Calculated properties

orthorhombic SnGa2ZnN4 (Pmm2) by PBEsol -> lowest zone-center optical phonon frequency (negative if imaginary) 113.1 cm-1
monoclinic ordered GeS0.75Te0.25 (C2/m) by PET-OMAD-S (machine-learned potential) -> lowest zone-center optical phonon frequency (negative if imaginary) -101.9 cm-1
trigonal SnScTe3 (P-31m) by rVV10 -> lowest zone-center optical phonon frequency (negative if imaginary) 34.70 cm-1
Ti2Rh2BiAs (P-4m2) by optB86b-vdW -> lowest zone-center optical phonon frequency (negative if imaginary) 90.54 cm-1
orthorhombic AuBa2O3 (Immm) by PBEsol -> lowest zone-center optical phonon frequency (negative if imaginary) 79.56 cm-1
orthorhombic WZrB4 (Immm) by HSE06 -> lowest zone-center optical phonon frequency (negative if imaginary) 147.5 cm-1
rhombohedral WHfNa2O6 (R-3) by HISS+SOC -> lowest zone-center optical phonon frequency (negative if imaginary) 33.64 cm-1
tetragonal ordered CuIn0.5Al0.5S2 (I-42m) by HISS -> lowest zone-center optical phonon frequency (negative if imaginary) 80.58 cm-1
orthorhombic TaCa2NO3 (Cmcm), on the lattice of Sr2TaNO3 by r2SCAN -> lowest zone-center optical phonon frequency (negative if imaginary) -163.6 cm-1
tetragonal W5HfTa2 (P-4m2) by SevenNet-l3i5 (machine-learned potential) -> lowest zone-center optical phonon frequency (negative if imaginary) 88.86 cm-1
tetragonal RhVNb2 (P4/mmm), +1.5% biaxial strain in the (001) plane by PBEsol -> lowest zone-center optical phonon frequency (negative if imaginary) 120.7 cm-1
trigonal Sn2ZrSr2BaO9 (P3m1) by MACE-MPA-0 (machine-learned potential) -> lowest zone-center optical phonon frequency (negative if imaginary) -120.1 cm-1